DFT results

r²SCAN on r²SCAN+rVV10 geometries run on clean rutile SnO2(110) surface, C atom (in C3H9Si; bonded to 3 H and Si; C-Si 1.88 Å) of reacted SiMe3Cl (split into C3H9Si (on O) and Cl (on Sn)), areal coverage of 0.78 per square nanometer (remark: other products may be lower) finished: ground-state Bader charge of C = -0.76 e, Q_Bader of C (final state, incl. core-hole charge) = -1.38 e, ΔN_Bader of the adsorbate (core-hole state minus ground state, overestimates charge transfer) = 0.11
r²SCAN on r²SCAN+rVV10 geometries run on clean monoclinic HfO2(-111) surface, C atom (bonded to 3 H and Al, and to Hf of the surface) of intact adsorbed AlMe3, areal coverage of 0.76 per square nanometer finished: ground-state Bader charge of C = -0.67 e, Q_Bader of C (final state, incl. core-hole charge) = -1.37 e, ΔN_Bader of the adsorbate (core-hole state minus ground state, overestimates charge transfer) = 0.18
r²SCAN on r²SCAN+rVV10 geometries run on SiO2(101) (α-cristobalite, single SiOH: 4.9 nm⁻²), C atom (in a molecule with no bond to the surface; bonded to H, 2 C and Hf; one of 10 alike) of intact adsorbed HfCp2Cl2, areal coverage of 0.61 per square nanometer finished: ground-state Bader charge of C = -0.15 e, Q_Bader of C (final state, incl. core-hole charge) = -1.27 e, ΔN_Bader of the adsorbate (core-hole state minus ground state, overestimates charge transfer) = 0.05, spread of initial-state C 1s binding-energy shifts over like sites (maximum minus minimum) = 0.39 eV
r2SCAN meta-GGA run on TaN (tantalum nitride) (space group No. 189), C in an interstitial position (C_i), another low site, C takes a site of N and pushes that atom out, C next to 5 Ta, host N displaced off the lattice sites, 0.02 Å from the nearest ideal N site, displaced host atom 3.9 Å away finished: Bader charge on C = -1.76 e, volume of the C atom's Bader basin = 10.8 Å^3